Calculated properties

## H3PO4-mediated Sn–O bond scission in the SnO2 model cluster SnF3-OSn(OH)3 in water, with 3 extra explicit water molecules and 1 M etchant, route where the new group first attaches to the metal
PBE0-D3(BJ)/SMD//B3LYP-D4 results
remark: this method missed its lab check; includes the metal's uptake of water; the metal may hold too few waters; forms with a further bridge, which can be much lower, were left out
Gibbs energy of the reactant complex relative to the separated reactants (25 °C): -134.8 kJ/mol
Gibbs energy of the intermediate relative to the separated reactants (with the bond whole and a new group other than water on the metal, 25 °C): -165.8 kJ/mol
Gibbs energy of the product complex relative to the separated reactants (25 °C): -138.9 kJ/mol

## wurtzite AlN (P63mc), (Ga_{Al} + Hf_{Al}) complex, 0 charge state, S = 1/2, symmetry close to C1
PBEsol on HSE06 geometries results
net spin on all the Al atoms: 0.37 electrons
net spin on all the Ga atoms: 0.01 electrons
net spin on all the Hf atoms: 0.26 electrons
net spin on all the N atoms: 0.36 electrons

## an extra O atom in amorphous Ru50Zr50, in one cell, at the highest saddle of the easiest endless path, with nearby atoms Zr 2.07, Ru 2.11, Zr 2.19, Ru 2.34 Å away, without zero-point energy
RPBE on rescaled r²SCAN geometries results
remark: not checked against measurements; for H in metallic glasses such barriers are mostly above the measured ones; a learned potential made the glass
activation energy of permeation (per atom, from triplet O2 gas): -2.23 eV
activation energy of diffusion: 1.73 eV

## hydroxylated monoclinic ZrO2(-111) surface (4.5 bridging OH/nm²), Cl atom (in C10H10ClHf; bonded to Hf; accepting an H bond from O) of reacted HfCp2Cl2 (split into C10H10ClHf (on O) and Cl (on Zr)), adsorption density 0.75 nm⁻²
r²SCAN on r²SCAN+rVV10 geometries results
remark: other products may be lower
Bader charge of Cl (ground state): -0.67 e
Bader charge of Cl (with the core hole, counting its charge): 0.04 e
adsorbate's gain of Bader electrons with the core hole (which overstates the charge transfer): 0.12

## the reaction HN(CH3)2* → N(CH3)2* + H* on Al/Cu-terminated η2-CuAl(001) (axes b < c < a)
r²SCAN+rVV10//rev-vdW-DF2 results
remark: not checked against measurements
reaction energy (each species adsorbed separately): 0.21 eV

## 4H-SiC (P63mc), (Mg_{Si} + Sc_{Si}) complex, 4H polytype, charge 0, spin 3/2, on the hexagonal site of Si and the quasi-cubic site of Si, about Cs symmetry, nucleus: Sc with 4 C at 2.10 to 2.15 Å, part of the defect, 2.1 Å from the atom with the most spin
DD-PBE0 on HSE06 geometries results
remark: transition-metal guests' couplings missed their lab check; the ground state is unsure
isotropic ⁴⁵Sc hyperfine coupling a: 7.14 MHz
axial ⁴⁵Sc hyperfine coupling b (A∥ = a + 2b): 7.59 MHz

## isolated Zr adatom at the A-type step (square microfacet) of Pt(111)
transition-state theory on PBEsol results
remark: the same calculation in r2SCAN+rVV10 missed its lab check on barriers; the adatom is metastable, as it's lower once it enters or rearranges the surface; the prefactor is assumed, and may be tenfold off
rate per path of descending the step by exchange (25 °C): 2.8e+10 s⁻¹
rate per path of descending the step by exchange (100 °C): 7.1e+10 s⁻¹

## amorphous indium gallium zinc oxide with an atomic ratio of In:Ga:Zn = 5:1:6, Zn atom (bonded to 5 O; to 6 O without the defect; 2.96 Å from the defect) at an O vacancy with one H 3.3 Å away (charge -1; as H on metal; the missing O was bonded to 2 In and 2 Zn; the metals nearest to the vacant site are In at 1.6 Å, Zn at 1.8 Å, Zn at 2.0 Å, Zn at 2.3 Å and Zn at 3.6 Å)
HSE06 on r²SCAN geometries results
remark: such values missed their lab check; a learned potential made the glass; it may ionize in a larger cell; metals trap two of the electrons, and in HSE06 such forms are almost never as stable as charge +1
quadrupole coupling C_Q of ⁶⁷Zn: 23.7 MHz

## amorphous InGaZnO4 slab bearing 6.9 OH per square nanometer of surface, band of the rock of CH2 bonded to C and N (mixed with the rock of CH3 bonded to C; the higher in wavenumber of 2 such; one mode per cell) at the reacting site before the step O-SiH2(NEt2)* + H2O → O-SiH2(OH)* + HNEt2 (earlier: SiH2(NEt2)2 binds at O-H and loses NEt2 as HNEt2), in-plane cell area of 1.2 nm²
DFT-PBEsol results
remark: not checked against measurements; one small patch, and a learned potential made the glass
infrared intensity (per cell, field normal to the surface): 1.9 km/mol

## Sn_4 cluster on W(110) with a 1/2 ML (2×1) O overlayer in threefold hollows, no chemical reaction with the support
DFT-PBEsol results
remark: the same calculation in r2SCAN+rVV10 missed its lab check; a larger cell may hold a lower, longer shape; the flat form isn't level
energy of the heaped or upright form less the flat-lying form: 0.43 eV

## (111)-oriented germanium in which every top surface atom carries one H atom, etch step (*Ge)SiCl3 + HF(g) → *GeH + SiCl3F(g) (HF breaking the last Si-Ge back bond), simulation cell of 1.25 nm²
r²SCAN+rVV10 results
remark: its k-points omit Γ, so the gap may be too wide
lowest unoccupied level of the slab (after the step, with any gaseous product gone, relative to vacuum): -3.20 eV

## interstitial C near SiO2 on the (0001)/(000-1) faces of 4H-SiC, model 3, 3.6 Å into the 4H-SiC from interface 2, the C face, (000-1), of 4H-SiC against SiO2, bonded to 1 C + 3 Si at charge +2, bonded to 1 C + 3 Si at charge -2
DFT (r2SCAN) results
remark: one site in one model; the same calculation in HSE06 missed its lab check
transition level above valence band of 4H-SiC (+2/+1): 0.47 eV
transition level above valence band of 4H-SiC (+1/0): 1.20 eV